{"formula": "gaseous Si(NMe2)(OH)", "case": "name: (dimethylamido)(hydroxo)silicon", "xc": "binary-encounter-Bethe (BEB) theory on Hartree-Fock orbitals with an ωB97M-V threshold", "remark": "not checked against measurements", "total electron impact ionisation cross-section at 70 eV [Å²]": 12.4, "total electron impact ionisation cross-section at 100 eV [Å²]": 12.1, "total electron impact ionisation cross-section at 200 eV [Å²]": 9.66, "total electron impact ionisation cross-section at 500 eV [Å²]": 5.69, "total electron impact ionisation cross-section at 1000 eV [Å²]": 3.45}
{"formula": "gaseous Ru(C4H6)(CO)3", "case": "name: (butadiene)tricarbonylruthenium", "xc": "binary-encounter-Bethe (BEB) theory on Hartree-Fock orbitals with an ωB97M-V threshold", "remark": "not checked against measurements; Hartree-Fock's electronic state may differ from DFT's", "total electron impact ionisation cross-section at 70 eV [Å²]": 21.1, "total electron impact ionisation cross-section at 100 eV [Å²]": 21.2, "total electron impact ionisation cross-section at 200 eV [Å²]": 17.7, "total electron impact ionisation cross-section at 500 eV [Å²]": 10.8, "total electron impact ionisation cross-section at 1000 eV [Å²]": 6.63}
{"formula": "gaseous BBr3(SMe2)", "case": "name: tribromo(dimethyl sulfide)boron", "xc": "binary-encounter-Bethe (BEB) theory on Hartree-Fock orbitals with an ωB97M-V threshold", "remark": "not checked against measurements", "total electron impact ionisation cross-section at 70 eV [Å²]": 22.5, "total electron impact ionisation cross-section at 100 eV [Å²]": 21.3, "total electron impact ionisation cross-section at 200 eV [Å²]": 16.2, "total electron impact ionisation cross-section at 500 eV [Å²]": 9.15, "total electron impact ionisation cross-section at 1000 eV [Å²]": 5.46}
{"formula": "gaseous AlMe2(SH)", "case": "name: dimethyl(sulfanyl)aluminium", "xc": "binary-encounter-Bethe (BEB) theory on Hartree-Fock orbitals with an ωB97M-V threshold", "remark": "not checked against measurements", "total electron impact ionisation cross-section at 70 eV [Å²]": 12.9, "total electron impact ionisation cross-section at 100 eV [Å²]": 12.2, "total electron impact ionisation cross-section at 200 eV [Å²]": 9.24, "total electron impact ionisation cross-section at 500 eV [Å²]": 5.22, "total electron impact ionisation cross-section at 1000 eV [Å²]": 3.12}